DFT results

With RPBE ΔSCF on r2SCAN+rVV10 geometries, we obtain for an N atom (bonded to 2 C and Zr) of intact adsorbed Zr(NMe2)4 on bare TiN(100) surface (coverage 0.86 × 10¹⁴ cm⁻²) (remark: not checked against measurements; the hole is probably overscreened in this small cell; a charge-transfer final state, so the main line may lie higher) a N 1s binding energy shift relative to N bonded to 2 C and Zr in gas-phase Zr(NMe2)4, with the work function of the adsorbate-free surface added of -1.56 eV.
With a mean-field microkinetic model on RPBE//rev-vdW-DF2 (worse than guessing on published processes), we obtain for thermal ALD of CoAl on Al/Co-terminated CoAl(110) from Co(Me-amd)2, then Al(N(CH3)2)3, then H2 (doses: 10 Pa for 2 s then 100 Pa for 10 s then 100 Pa for 10 s, with 5 s purges, Me-amd: N,N'-dimethylacetamidinate) (remark: this model missed its lab check; the model has no sink for the precursor's carbon, so any that stays limits growth; no growth of CoAl; that may be false, as this functional puts deposition too far uphill; not yet steady) a net GPC (Al, 400 °C) of 0.16 atoms/nm² and a net GPC (Co, 400 °C) of 0.00 atoms/nm².
Calculations on interfacial Co in the Cu(111)/SiO<sub>2</sub>(0001) coincidence interface (crystalline SiO<sub>2</sub>, α-quartz structure, O-terminated) (0.66 nm² of interface per solute atom, surface cell ratio 4:1, relative rotation 0°, residual SiO<sub>2</sub> strain 2.8% / 2.8%) with RPBE (remark: not checked against measurements; an idealized interface, with no sites tried inside the SiO2) yield a segregation energy at the most stable site, relative to a substitutional site in bulk Cu (negative = favorable segregation) of -0.22 eV.
With scalar-relativistic LDA, we obtain for the chromium–iridium neutral-atom pair in isolation (lowest state identified, spin-unrestricted SCF) (remark: unlike r2SCAN's) a net unpaired electron count at an internuclear distance of 0.5 Å of 1.
With HSE06 hybrid DFT, we obtain for an O-vacancy defect near the Al<sub>2</sub>O<sub>3</sub>–4H-SiC(0001) interface (3.4 Å into amorphous Al<sub>2</sub>O<sub>3</sub> from interface 1 (Si face, (0001), of 4H-SiC), site bonded to 3 Al) (remark: one site in one model; this method missed its lab check) a Fermi-contact term A<sub>iso</sub> for Al-27, atom of highest spin density, q = +1 of 658.6 MHz.
Calculations on the Σ9 (221) twin boundary in B20 CoSi with r2SCAN meta-GGA (remark: not checked against measurements) yield a Griffith work of fracture of the perfect crystal on the boundary planes of 4.60 J/m².
Calculations on a free-standing 1.52 nm diameter [100] nanowire of Nb (Im-3m) (33 atoms per repeat, 300 K, current along the wire) with PBEsol on rescaled r2SCAN geometries (remark: not checked against measurements; functionals differ widely on its moments; its moments gain little, and may vanish with more k-points; the k-mesh may miscount a channel) yield a Sharvin conductance of 24.5 G₀, a ballistic conductance per unit area of 1.07 ×10¹⁵ S/m², a ballistic conductance per unit area normalised by its bulk value of 0.541 and a σ/σ<sub>bulk</sub> in the constant relaxation time approximation with τ = τ<sub>bulk</sub> of 0.325.
With HSE06 hybrid DFT, we obtain for V<sub>O</sub>–N<sub>O</sub> in disilicon dinitride oxide (Si<sub>2</sub>N<sub>2</sub>O) (Cmc2<sub>1</sub>, orthorhombic) (charge +2, spin 1/2, about Cs symmetry, nucleus: Si with 1 O at 1.62 Å and 3 N at 1.71 to 1.73 Å, 3.88 Å from the atom with the most spin, mean of 2 alike) a spin-up minus spin-down electron count in the atom's Voronoi cell of 0.000 electrons.
With transition-state theory on HSE06-D3(BJ)//r2SCAN+rVV10, we obtain for the reaction N-H* + Ru(EtCp)(dmpd) → N-Ru(EtCp)* + Hdmpd (Ru(EtCp)(dmpd) = (2,4-dimethylpentadienyl)(ethylcyclopentadienyl)ruthenium) at a full inhibitor layer of acetylacetone (enol) (bound by Hacac + NH2* → C5H7O2* + NH3; 3.4 per nm²), less one molecule per cell, on amorphous Si3N4 with 4.3 NH2 and 4.3 NH per nm² (1.16 nm² cell, gas at 10 Pa) (remark: not checked against measurements; a higher saddle may lie on the way; from a constrained structure, not a true saddle; its edge-sharing tetrahedra may be unusually reactive; one patch of a glass that a learned potential made; the constraint may raise the top; the slab has a lower form; with estimated vibrations) a log10 of the reaction probability at 250 °C of -28.5.
With HSE06 hybrid DFT, we obtain for Gd on Y's site in cubic Y2O3 (Ia-3) (on the 24d site with 6 O neighbours at a mean 2.28 Å) (remark: this charge state isn't settled) a minimum Gd–O interatomic distance in charge state +2 of 2.25 angstrom, a distance of the Gd atom from the lattice site, charge +2 of 0.21 angstrom, a minimum Gd–O interatomic distance in charge state 0 of 2.29 angstrom, a distance of the Gd atom from the lattice site, charge 0 of 0.01 angstrom, a minimum Gd–O interatomic distance in charge state -1 of 2.28 angstrom and a distance of the Gd atom from the lattice site, charge -1 of 0.13 angstrom.
Calculations on La-doped monoclinic Hf<sub>0.5</sub>Zr<sub>0.5</sub>O<sub>2</sub> (P21/c) with La on 12.5% of cation sites and charge-compensating vacancies on 3.12% of O sites (stress-free, Hf<sub>14</sub>Zr<sub>14</sub>La<sub>4</sub>O<sub>62</sub> SQS supercell, one configuration) with r2SCAN+rVV10 yield a La effective coordination number of 6.6, an average bond distance of La to its bonded neighbors of 2.395 angstrom, a Hf effective coordination number of 6.4, an average bond distance of Hf to its bonded neighbors of 2.123 angstrom, a Zr effective coordination number of 6.5 and an average bond distance of Zr to its bonded neighbors of 2.140 angstrom.
Calculations on a Ga atom (bonded to 4 O; to 5 O without the defect; 3.27 Å from the defect) at an O vacancy (charge +2; the missing O was bonded to 1 In and 3 Ga; nearest metals In at 2.0 Å, Ga at 2.2 Å, Ga at 2.4 Å, Ga at 2.8 Å and Ga at 3.3 Å) in amorphous In-Ga oxide (In:Ga = 1:5) with LAK on r2SCAN geometries (remark: such values missed their lab check; a learned potential made the glass; includes a lasting rearrangement of the glass) yield a quadrupole interaction constant C_Q of the ⁷¹Ga nucleus of -21.6 MHz.
With a mean-field microkinetic model on optB88-vdW//rev-vdW-DF2 (worse than guessing on published processes), we obtain for WSi2 thermal ALD with alternating WBr5 and SiH3N(CH3)2 pulses, WBr5 first, on Si-terminated tetragonal WSi2(112) (doses: 10 Pa for 2 s then 100 Pa for 10 s, with 5 s purges) (remark: this model missed its lab check; growth from the precursor alone may be false; some by-products' volatility is assumed; saturation is unsure, as dense layers rebuild the surface; self-limited growth, with solid C favoured; the amount may depend on the film's assumed reach) a net GPC (Si, 400 °C) of 2.5 atoms/nm² and a net GPC (W, 400 °C) of 1.2 atoms/nm².
Calculations on the reaction H(g) + Cl* → HCl(g) (abstraction by a radical) at a surface Si atom on Cl-covered pseudomorphic Si<sub>0.5</sub>Ge<sub>0.5</sub>(001)-2×1 with the in-plane lattice of Si, film strain −2.0% (surface cell area 2.36 nm²) with r2SCAN+rVV10 (remark: not checked against measurements; one random arrangement of the alloy) yield an E<sub>ads</sub> before reaction (negative = bound) of -0.04 eV, an energy of the separated products relative to the separated reactants of -0.36 eV, a reaction energy from separated reactants to adsorbed products, before desorption of -0.63 eV and an energy of desorption of the gaseous product of 0.26 eV.
Calculations on SiMe2(NMe2)2 adsorbed on dried amorphous SiO2, with strained, exposed Si and 1.4 free OH per nm² (molecular adsorbate, areal density 0.69 nm⁻²) with rev-vdW-DF2//r2SCAN+rVV10 (remark: the same calculation in r2SCAN+rVV10 missed its lab check; one small patch, and a learned potential made the glass; the surface is metastable, as it has a lower form) yield an adsorption energy, negative when adsorption is favourable of -1.70 eV.
With rev-vdW-DF2//r2SCAN+rVV10, we obtain for the reaction MoO2Br2 → MoO2Br* + Br* at a full inhibitor layer of acetic acid (bound by AcOH → C2H3O* + O* + ½ H2; 3.9 per nm²), less one molecule per cell, on clean (110) surface of molybdenum (1.54 nm² surface unit cell) (remark: not checked against measurements) a ΔE, separated reactants → adsorbed products of -2.92 eV.
With r2SCAN+rVV10, we obtain for the reaction [C5H4N]* + Ru(EtCp)2 → EtCp* + [C5H4N]Ru(EtCp)* (Ru(EtCp)2 = bis(ethylcyclopentadienyl)ruthenium) at a full inhibitor layer of pyridine (bound by pyridine → C5H4N* + ½ H2; 4.7 per nm²) on bare Cu(111) (1.48 nm² cell) (remark: not checked against measurements; from a constrained structure, not a true saddle) a transition-state energy relative to the separated reactants of 6.29 eV and a transition-state energy relative to the adsorbed state of 6.92 eV.
Calculations on vacancy-trapped oxygen in nickel (Ni) (Fm-3m, cubic) (ferromagnetic phase) with r2SCAN on rescaled RPBE geometries (remark: not checked against measurements; this functional tends to overestimate metals' moments) yield a log₁₀ c<sub>v</sub> for 50% O trapping at 100 °C (c<sub>v</sub> in vacancies per host atom) of -21.4, a log₁₀ c<sub>v</sub> for 50% O trapping at 400 °C (c<sub>v</sub> in vacancies per host atom) of -12.4 and a log₁₀ c<sub>v</sub> for 50% O trapping at 800 °C (c<sub>v</sub> in vacancies per host atom) of -8.2.
With r2SCAN + a Boltzmann size-effect model, we obtain for Al3 Os2 (I4/mmm, tetragonal) (single-crystalline, (100) top surface, I ∥ [010], specularity parameter p = 0 at all surfaces) (remark: not checked against measurements; its bulk resistivity comes from a calculation that missed its lab check) a resistivity of a 5 nm wide square wire at 295 K of 22.1 micro-ohm cm, a resistivity of a 10 nm wide square wire at 295 K of 16.2 micro-ohm cm and a resistivity of a 20 nm wide square wire at 295 K of 13.0 micro-ohm cm.
Calculations on the production of OH⁻ plus SiCl<sub>2</sub> by dissociative attachment of a free electron to vapor-phase SiCl<sub>2</sub>(OH) with B2GP-PLYP-D3(BJ)//ωB97X-D3(BJ) (remark: not checked against measurements) yield a thermochemical threshold E<sub>th</sub>(0 K) of 1.84 eV.
With rev-vdW-DF2, we obtain for the dissociation of adsorbed CH<sub>3</sub>NH into adsorbed CH<sub>3</sub> and NH on the Si-terminated Mo<sub>3</sub>Si(110) surface (remark: this method missed its lab check) an activation energy from the adsorbed reactant of 1.93 eV.
Calculations on the polar Pca2₁ phase of HfO<sub>2</sub> with 6.25 cat.% Al and compensating vacancies on 1.56% of O sites, the Al filling adjacent cation planes perpendicular to b in turn (Hf<sub>30</sub>Al<sub>2</sub>O<sub>63</sub> cell at its equilibrium lattice parameters) with r2SCAN+rVV10 yield a mass density ρ of 10.082 g cm⁻³ and an effective polar phonon wavenumber of 300 cm-1.
With rev-vdW-DF2, we obtain for the reaction Rh(C2H4)2(acac)* + O* → Rh(C2H4)2* + CH3C(O)2CHC(CH3)O* on Rh(211) (acac: acetylacetonate) (remark: this method missed its lab check; only an estimate, as no saddle converged) an E<sub>a</sub> relative to separately adsorbed reactants of 0.60 eV.
Calculations on the reaction O-[C3H9Si]* + Ru(EtCp)2 → O-Ru(EtCp)* + [C3H9Si]EtCp (Ru(EtCp)2 = bis(ethylcyclopentadienyl)ruthenium) at a full inhibitor layer of (dimethylamino)trimethylsilane (bound by SiMe3(NMe2) + H* → SiC3H9* + C2H7N; 2.8 per nm²) on Cu<sub>2</sub>O(100) with 5.6 bridging OH/nm² (model of native copper oxide) (cell footprint 1.43 nm², gas pressure set to 10 Pa) with transition-state theory on optB88-vdW//r2SCAN+rVV10 (remark: not checked against measurements; from a constrained structure, not a true saddle; the final products' energy is unknown; with estimated vibrations) yield a log10 of the net rate per site in s⁻¹ at 150 °C, ignoring competing reactions of -58.5, a log10 of the net rate per site in s⁻¹ at 250 °C, ignoring competing reactions of -47.4 and a log10 of the net rate per site in s⁻¹ at 350 °C, ignoring competing reactions of -39.8.